BaYTeSeH (space group Pmmm) was studied in PET-OMAD-S (machine-learned potential), where its mixing enthalpy with respect to P4/mmm BaYSe2H and P4/mmm BaYTe2H equals 20.26 meV per atom.